Calculated properties

FrUZrTe5 (Pmma); r2SCAN+rVV10; uranium 6d occupation number per atom: 2.5; uranium 5f occupation number per atom: 3.0; uranium 5f band centre (filled states only, Fermi level at zero): -0.63 eV; zirconium 4d occupation number per atom: 3.0; zirconium 4d band centre (filled states only, Fermi level at zero): -2.53 eV; tellurium 5s occupation number per atom: 1.8
Ca3ZnGa3Ge2 (P-62m); r²SCAN; bulk resistivity times mean free path along the axis where the product is largest: 27.3 ×10⁻¹⁶ Ω m²
Na3Mn2InS6 (P-1); r²SCAN; NN Mn–S separation: 2.38 angstrom; NN In–S separation: 2.56 angstrom; NN Na–S separation: 2.76 angstrom
Cs2PbHg2Te4 (C2/m); r2SCAN shifted to the HSE06 gap with spin–orbit coupling; refractive index extrapolated to infinite wavelength: 2.96; ε∞: 8.78; refractive index at 589 nm: 3.62; long-wavelength refractive-index anisotropy: 0.295; optical anisotropy Δn (589 nm): 0.609; threshold energy for direct absorption of 1 per micrometer: 1.21 eV